Calculated properties

Task: estimate the DFT-HSE06 result for LiTl2GaF6 (space group Fm-3m).
Answer: theoretical least direct gap 5.36 eV, theoretical band gap with spin-orbit coupling 5.16 eV and theoretical least direct gap with spin-orbit coupling 5.16 eV

Task: estimate the DFT-r2SCAN result for CuSeO3 (space group P21/c).
Answer: log moment slope with log volume 0.02 and hydrostatic bulk modulus 44.3 GPa

Q: What does DFT-r2SCAN give for YMg4In2 (space group P4_2/mnm, no. 136)?
A: The volume is 24.1 Å³/atom.

Task: estimate the DFT-r2SCAN result for BaYMg4 (space group F-43m).
Answer: interband ε2 (3 eV) 9.4 and interband ε2 (5 eV) 2.7

Task: estimate the r2SCAN+U result for LaBi3Cr4O12 (space group Pm).
Answer: field gradient Vzz (La) 9.78 ×10²¹ V/m², field gradient's asymmetry (La) 0.95, quadrupole coupling size (La) 48.7 MHz and highest NQR line (La) 9.43 MHz

Q: What does r2SCAN+rVV10 give for La4Sb3As (space group Cmmm)?
A: The elastic constant (C11) is 105 GPa, the elastic constant (C12) is 17.7 GPa, the elastic constant (C13) is 57.3 GPa, the elastic constant (C22) is 145 GPa, the elastic constant (C23) is 18.2 GPa and the elastic constant (C33) is 104 GPa.

Task: estimate the r2SCAN+rVV10 shifted to the HSE06 gap result for Pb5Cu2(CO3)(SO4)3(OH)6 (space group Pmn21).
Answer: onset of direct absorption at 1 per μm 4.38 eV, theoretical onset above band gap 0.03 eV, onset of direct absorption at 10 per μm 6.89 eV, direct absorption at 589 nm 0.00 per μm and efficiency of an ideal solar cell 0.5 μm thick by direct absorption 0.0 %

Task: estimate the DFT-r2SCAN result for Cr2MnC2 (space group Cmcm, no. 63).
Answer: elastic constant (C44) 104 GPa, elastic constant (C55) 123 GPa and elastic constant (C66) 156 GPa

Q: What does DFT-r2SCAN give for palladium diphosphide (space group C2/c, no. 15)?
A: The distance to the next valence band is 0.78 eV.

Q: What does r2SCAN+U+rVV10 give for CsMnRhCl6 (space group P312, no. 149)?
A: The quadrupole coupling size (Cl) is 33.4 MHz and the highest NQR line (Cl) is 17.6 MHz.

Task: estimate the r2SCAN+U result for CoMn2(PO4)3 (space group P-1, no. 2).
Answer: mean Bader basin volume (Co) 10.8 Å³, mean Bader basin volume (Mn) 7.1 Å³, mean Bader basin volume (P) 2.8 Å³ and mean Bader basin volume (O) 14.7 Å³

Task: estimate the DFT-r2SCAN result for Ag2AuIn (space group I-4m2).
Answer: volume 18.3 Å³/atom

Task: estimate the r2SCAN+U result for CrCmO3 (space group Pnma, no. 62).
Answer: nearest neighbours (Cr–O) 1.98 Å and nearest neighbours (Cm–O) 2.33 Å

Task: estimate the DFT-r2SCAN result for MgSnP2O7 (space group P2_1/c, no. 14).
Answer: electrons per atom (filled shells, Sn 5s) 1.7, band centre from the valence band top (filled shells, Sn 5s) -3.27 eV, electrons per atom (filled shells, Sn 5p) 1.0, band centre from the valence band top (filled shells, Sn 5p) -3.88 eV, electrons per atom (filled shells, P 3p) 1.1 and band centre from the valence band top (filled shells, P 3p) -6.34 eV

Q: What does DFT-r2SCAN give for Nb2FeNiSn2 (space group I-42d, no. 122)?
A: The volume is 17.6 Å³/atom.

Task: estimate the r2SCAN+rVV10 result for PtBi2Te (space group R-3m, no. 166).
Answer: electrons per atom (filled shells, Pt 5d) 9.1, band centre from the Fermi level (filled shells, Pt 5d) -3.24 eV, electrons per atom (filled shells, Bi 6s) 1.9, band centre from the Fermi level (filled shells, Bi 6s) -10.98 eV, electrons per atom (filled shells, Bi 6p) 2.9 and band centre from the Fermi level (filled shells, Bi 6p) -3.51 eV

Q: What does r2SCAN+U shifted to the HSE06 gap give for Sr2Co(SeO3)2Cl2 (space group P21/c)?
A: The onset of direct absorption at 1 per μm is 5.10 eV, the theoretical onset above band gap is 0.29 eV, the onset of direct absorption at 10 per μm is 5.98 eV, the direct absorption at 589 nm is 0.00 per μm and the efficiency of an ideal solar cell 0.5 μm thick by direct absorption is 0.0 %.

Task: estimate the r2SCAN+rVV10 result for Na2In2GeS6 (space group Cc, no. 9).
Answer: formation energy -0.92 eV/atom

Q: What does DFT-r2SCAN give for SrLaNi2Sb2 (space group P-3m1, no. 164)?
A: The unscreened plasma energy of free electrons is 3.04 eV, the least unscreened plasma energy over polarisations is 0.40 eV, the lowest plasmon is 12.67 eV, the plasmonic quality −ε1/ε2 at 633 nm is 0.03, the sunlight absorbed by an opaque piece is 55 % and the daylight through a 10 nm film is 49 %.

Task: estimate the r2SCAN+U result for BiNi2FeO6 (space group R3, no. 146).
Answer: gap slope with pressure 5.2 meV/GPa, theoretical gap slope with log volume -0.93 eV, theoretical least direct gap slope with log volume -1.02 eV, log moment slope with log volume 0.09 and hydrostatic bulk modulus 179 GPa

Q: What does r2SCAN+rVV10 give for La4YS4 (space group I4/m, no. 87)?
A: The interband ε2 (3 eV) is 4.6 and the interband ε2 (5 eV) is 3.3.

Task: estimate the DFT-r2SCAN result for LiPaS3 (space group C2/m, no. 12).
Answer: r2SCAN gap without the coupling 2.05 eV

Q: What does DFT-r2SCAN give for TiMo3Ga2C2 (space group P3m1, no. 156)?
A: The permittivity at 633 nm (ε1) is 5.4 and the permittivity at 633 nm (ε2) is 17.

Task: estimate the DFT-r2SCAN result for LaPt5Si2 (space group Immm, no. 71).
Answer: nearest neighbours (Pt–Si) 2.35 Å and nearest neighbours (La–Si) 3.20 Å